Simulation summary

Calculations on In2Zr3OF12 [R-3m, no. 166] with r²SCAN yield a modulus of rigidity (G) of 28.9 GPa, an elastic modulus (E) of 74.8 GPa, a transverse contraction ratio of 0.29, a crystal density of 4.82 g/cc, a bulk modulus of 51.3 GPa and a universal anisotropy index A^U of 2.3.
With r2SCAN+rVV10 shifted to the HSE06 gap, we obtain for K3Ac3PaS8 [R-3m] an ordinary index no at 589 nm (E ⊥ c) of 2.17 and a refractive index n in the crystallographic c direction at λ = 589 nm of 2.01.
With r2SCAN+rVV10, we obtain for AuInS2 [I-42m, no. 121] a bulk modulus of 28 GPa.
Calculations on YZn3Al [I4mm, no. 107] with r²SCAN yield a dNN(Zn–Al) of 2.42 Å, a shortest Zn–Zn bond length of 2.49 Å and a dNN(Y–Zn) of 3.17 Å.
Calculations on C17H14Cu2I2NP [P-1] with r2SCAN+rVV10 yield an electron effective mass at 7° from the a axis of 3.9 mₑ, an electron effective mass at 18° from the c axis of 6.3 mₑ and an effective electron mass at 18° to the b* axis of 9.2 mₑ.
Calculations on CrSe3 [P21/c] with r2SCAN+rVV10 yield a shortest Se–Se bond length of 2.41 Å and a dNN(Cr–Se) of 2.48 Å.
Calculations on Ti2TaCo [P4/mmm, no. 123] with r²SCAN yield a width of the hyperbolic region of 0.00 eV and an average interband ε₂ between 800 and 2500 nm of 45.
Calculations on Zr4MoRu3 [P4/mmm, no. 123] with r²SCAN yield a mean Bader atomic volume of zirconium of 13.5 Å^3, a mean Bader atomic volume of molybdenum of 21.7 Å^3 and a mean Bader atomic volume of ruthenium of 21.8 Å^3.